CaNiCrO9P2 (Pnma) by r2SCAN+U -> oxygen 2p occupation number per atom 5.0, O 2p-band center vs. VBM (occupied states) -3.58 eV
NiS2 (R-3m) by r2SCAN+rVV10 -> nickel 3d occupation number per atom 8.4, centroid of the occupied Ni 3d PDOS (EF = 0) -3.37 eV, sulfur 3p occupation number per atom 4.4, centroid of the occupied S 3p PDOS (EF = 0) -3.81 eV
C6H4CsNO3 (P21/c) by r2SCAN+rVV10 -> nitrogen 2p occupation number per atom 3.7, N 2p-band center vs. VBM (occupied states) -6.32 eV, hydrogen 1s occupation number per atom 0.7, H 1s-band center vs. VBM (occupied states) -6.41 eV
Ga3Ag3La (P21/m) by DFT (r2SCAN) -> gallium 4s occupation number per atom 1.2, centroid of the occupied Ga 4s PDOS (EF = 0) -6.50 eV, gallium 4p occupation number per atom 2.3, centroid of the occupied Ga 4p PDOS (EF = 0) -2.96 eV
τ-boride Ni21Hf2B6 by DFT (r2SCAN) -> hafnium 5d occupation number per atom 3.1, centroid of the occupied Hf 5d PDOS (EF = 0) -3.26 eV, nickel 3d occupation number per atom 8.8, centroid of the occupied Ni 3d PDOS (EF = 0) -2.21 eV, boron 2p occupation number per atom 2.8, centroid of the occupied B 2p PDOS (EF = 0) -4.82 eV
AuMn2Hf3 (P4/mmm) by DFT (r2SCAN) -> hafnium 5d occupation number per atom 3.2, centroid of the occupied Hf 5d PDOS (EF = 0) -2.16 eV, manganese 3d occupation number per atom 5.7, centroid of the occupied Mn 3d PDOS (EF = 0) -2.35 eV, gold 5d occupation number per atom 9.5, centroid of the occupied Au 5d PDOS (EF = 0) -5.45 eV
InTiHf3 (Cmcm) by DFT (r2SCAN) -> hafnium 5d occupation number per atom 3.1, centroid of the occupied Hf 5d PDOS (EF = 0) -1.53 eV, titanium 3d occupation number per atom 2.8, centroid of the occupied Ti 3d PDOS (EF = 0) -1.18 eV, indium 5s occupation number per atom 1.1, centroid of the occupied In 5s PDOS (EF = 0) -6.18 eV
InPd8Nb2 (C2/m) by DFT (r2SCAN) -> indium 5p occupation number per atom 2.1, centroid of the occupied In 5p PDOS (EF = 0) -3.50 eV
V2Fe2O7 (C2/m) by r2SCAN+U -> iron 3d occupation number per atom 6.1, Fe 3d-band center vs. VBM (occupied states) -3.66 eV, vanadium 3d occupation number per atom 2.9, V 3d-band center vs. VBM (occupied states) -5.31 eV, oxygen 2p occupation number per atom 4.9, O 2p-band center vs. VBM (occupied states) -4.43 eV
Ag3Na2RbAs2 (R-3m) by r2SCAN+rVV10 -> rubidium 4p occupation number per atom 6.0, Rb 4p-band center vs. VBM (occupied states) -11.80 eV, silver 4d occupation number per atom 9.8, Ag 4d-band center vs. VBM (occupied states) -4.63 eV, arsenic 4s occupation number per atom 1.8, As 4s-band center vs. VBM (occupied states) -10.29 eV
PuRuSi (Pnma) by DFT (r2SCAN) -> plutonium 6d occupation number per atom 2.6, centroid of the occupied Pu 6d PDOS (EF = 0) -3.08 eV, plutonium 5f occupation number per atom 5.3, centroid of the occupied Pu 5f PDOS (EF = 0) -1.34 eV, ruthenium 4d occupation number per atom 7.3, centroid of the occupied Ru 4d PDOS (EF = 0) -2.66 eV
PdNi3TiZrHfAs4 (Pm) by DFT (r2SCAN) -> nickel 3d occupation number per atom 8.9, centroid of the occupied Ni 3d PDOS (EF = 0) -2.32 eV, palladium 4d occupation number per atom 9.1, centroid of the occupied Pd 4d PDOS (EF = 0) -4.01 eV, arsenic 4s occupation number per atom 1.6, centroid of the occupied As 4s PDOS (EF = 0) -12.27 eV